{"compound": "NiIr4ZnGa2", "space_group": "P4/mmm, No. 123", "method": "r²SCAN with spin–orbit coupling", "orbital contribution to the Ni magnetic moment with spins oriented along the c axis [Bohr magnetons]": 0.039, "orbital contribution to the Ir magnetic moment with spins oriented along the c axis [Bohr magnetons]": 0.039, "m_orb(Ni) for M ∥ [110] [Bohr magnetons]": 0.058, "m_orb(Ir) for M ∥ [110] [Bohr magnetons]": 0.032}
{"compound": "MnBe2", "space_group": "P63/mmc, No. 194", "method": "r²SCAN with spin–orbit coupling", "m_orb(Mn) for M ∥ [120] [Bohr magnetons]": 0.007, "orbital moment μL of Mn for spins parallel to the a axis [Bohr magnetons]": 0.013}
{"compound": "Sc2CrFe3", "space_group": "P63/mmc, No. 194", "method": "r²SCAN with spin–orbit coupling", "orbital contribution to the Sc magnetic moment with spins oriented along the c axis [Bohr magnetons]": -0.005, "orbital contribution to the Cr magnetic moment with spins oriented along the c axis [Bohr magnetons]": -0.017, "orbital contribution to the Fe magnetic moment with spins oriented along the c axis [Bohr magnetons]": 0.052, "orbital moment μL of Sc for spins parallel to the a axis [Bohr magnetons]": -0.006, "orbital moment μL of Cr for spins parallel to the a axis [Bohr magnetons]": -0.019, "orbital moment μL of Fe for spins parallel to the a axis [Bohr magnetons]": 0.047}
{"compound": "Pd14PtAg", "space_group": "Amm2, No. 38", "method": "r²SCAN with spin–orbit coupling", "orbital moment μL of Pt for spins parallel to the a axis [Bohr magnetons]": 0.179}
{"compound": "Co2PdPt9", "space_group": "P4/mmm, No. 123", "method": "r²SCAN with spin–orbit coupling", "orbital contribution to the Co magnetic moment with spins oriented along the c axis [Bohr magnetons]": 0.054, "orbital contribution to the Pd magnetic moment with spins oriented along the c axis [Bohr magnetons]": -0.008, "orbital moment μL of Co for spins parallel to the a axis [Bohr magnetons]": 0.057, "orbital moment μL of Pd for spins parallel to the a axis [Bohr magnetons]": -0.025}
{"compound": "TiV3Ru4", "space_group": "Pmmm, No. 47", "method": "r²SCAN with spin–orbit coupling", "orbital contribution to the Ti magnetic moment with spins oriented along the c axis [Bohr magnetons]": -0.001}
{"compound": "V2CoPt", "space_group": "P4/mmm, No. 123", "method": "r²SCAN with spin–orbit coupling", "orbital contribution to the Co magnetic moment with spins oriented along the c axis [Bohr magnetons]": 0.031, "orbital contribution to the Pt magnetic moment with spins oriented along the c axis [Bohr magnetons]": 0.016, "orbital moment μL of Pt for spins parallel to the a axis [Bohr magnetons]": 0.012}
{"compound": "Bi6MnTe10", "space_group": "R-3m, No. 166", "method": "r²SCAN with spin–orbit coupling", "orbital contribution to the Mn magnetic moment with spins oriented along the c axis [Bohr magnetons]": 0.025, "orbital moment μL of Mn for spins parallel to the a axis [Bohr magnetons]": 0.022}
{"compound": "Hf2FeP", "space_group": "P21/m", "method": "r²SCAN with spin–orbit coupling", "Fe orbital moment for magnetization along [1 0 −0.42] [Bohr magnetons]": 0.068, "Fe orbital moment for magnetization along the b axis [Bohr magnetons]": 0.069}
{"compound": "Zr4MnFe3", "space_group": "P4/mmm, No. 123", "method": "r²SCAN with spin–orbit coupling", "orbital moment μL of Mn for spins parallel to the a axis [Bohr magnetons]": -0.005}
{"compound": "Sc2Zr3Fe2", "space_group": "C2/m, No. 12", "method": "r²SCAN with spin–orbit coupling", "Sc orbital moment for magnetization along [0.62 0 1] [Bohr magnetons]": -0.002, "Fe orbital moment for magnetization along [0.62 0 1] [Bohr magnetons]": 0.029, "Sc orbital moment for magnetization along the b axis [Bohr magnetons]": -0.002, "Fe orbital moment for magnetization along the b axis [Bohr magnetons]": 0.027}
{"compound": "CaMnOS", "space_group": "Cmc21, No. 36", "method": "r²SCAN with spin–orbit coupling", "orbital contribution to the Mn magnetic moment with spins oriented along the c axis [Bohr magnetons]": 0.004, "Mn orbital moment for magnetization along [1 −0.05 0] [Bohr magnetons]": 0.002}
{"compound": "Fe3Ir", "space_group": "P4/mmm, No. 123", "method": "r²SCAN with spin–orbit coupling", "orbital contribution to the Ir magnetic moment with spins oriented along the c axis [Bohr magnetons]": 0.092, "orbital moment μL of Ir for spins parallel to the a axis [Bohr magnetons]": 0.079}
{"compound": "Hf2MnZn6", "space_group": "P-3m1", "method": "r²SCAN with spin–orbit coupling", "Hf orbital moment for magnetization along [−0.08 −0.17 1] [Bohr magnetons]": -0.012, "Mn orbital moment for magnetization along [−0.08 −0.17 1] [Bohr magnetons]": 0.004, "orbital moment μL of Mn for spins parallel to the a axis [Bohr magnetons]": -0.003}
{"compound": "KSn2VF8", "space_group": "P-1, No. 2", "method": "r²SCAN with spin–orbit coupling", "V orbital moment for magnetization along [0.15 1 −0.56] [Bohr magnetons]": -0.044, "V orbital moment for magnetization along [1 −0.75 −0.44] [Bohr magnetons]": -0.038}
{"compound": "Cr2Ni5Rh", "space_group": "Immm, No. 71", "method": "r²SCAN with spin–orbit coupling", "orbital moment μL of Rh for spins parallel to the a axis [Bohr magnetons]": 0.049, "orbital contribution to the Rh magnetic moment with spins oriented along the c axis [Bohr magnetons]": 0.053}
{"compound": "Y6MnBi2", "space_group": "P-62m, No. 189", "method": "r²SCAN with spin–orbit coupling", "orbital contribution to the Bi magnetic moment with spins oriented along the c axis [Bohr magnetons]": 0.005, "orbital moment μL of Bi for spins parallel to the a axis [Bohr magnetons]": 0.007}
{"compound": "Mn5Rh", "space_group": "Cmmm", "method": "r²SCAN with spin–orbit coupling", "Rh orbital moment for magnetization along the b axis [Bohr magnetons]": 0.000}
{"compound": "Hf3Zr3CrBi2", "space_group": "P-62m, No. 189", "method": "r²SCAN with spin–orbit coupling", "orbital contribution to the Cr magnetic moment with spins oriented along the c axis [Bohr magnetons]": -0.036, "orbital moment μL of Zr for spins parallel to the a axis [Bohr magnetons]": -0.006}
{"compound": "MgTiCo2", "space_group": "Fm-3m, No. 225", "method": "r²SCAN with spin–orbit coupling", "orbital contribution to the Co magnetic moment with spins oriented along the c axis [Bohr magnetons]": 0.046, "orbital moment μL of Co for spins parallel to the a axis [Bohr magnetons]": 0.048}
{"compound": "Hf4FeNi", "space_group": "I422, No. 97", "method": "r²SCAN with spin–orbit coupling", "orbital contribution to the Hf magnetic moment with spins oriented along the c axis [Bohr magnetons]": -0.020, "m_orb(Hf) for M ∥ [110] [Bohr magnetons]": -0.009, "m_orb(Fe) for M ∥ [110] [Bohr magnetons]": 0.011, "m_orb(Ni) for M ∥ [110] [Bohr magnetons]": 0.010}
{"compound": "CrFe3Ni12", "space_group": "P4/mmm, No. 123", "method": "r²SCAN with spin–orbit coupling", "orbital contribution to the Cr magnetic moment with spins oriented along the c axis [Bohr magnetons]": -0.004, "orbital moment μL of Cr for spins parallel to the a axis [Bohr magnetons]": -0.006}
{"compound": "Sc6FeGe2", "space_group": "P-62m, No. 189", "method": "r²SCAN with spin–orbit coupling", "orbital contribution to the Fe magnetic moment with spins oriented along the c axis [Bohr magnetons]": 0.043, "orbital moment μL of Fe for spins parallel to the a axis [Bohr magnetons]": 0.045}
{"compound": "SrVRuAs2", "space_group": "I-4m2, No. 119", "method": "r²SCAN with spin–orbit coupling", "V orbital moment for magnetization along [0.38 0 1] [Bohr magnetons]": 0.019, "As orbital moment for magnetization along [0.38 0 1] [Bohr magnetons]": 0.002, "V orbital moment for magnetization along [1 0 −0.04] [Bohr magnetons]": -0.012, "As orbital moment for magnetization along [1 0 −0.04] [Bohr magnetons]": 0.002}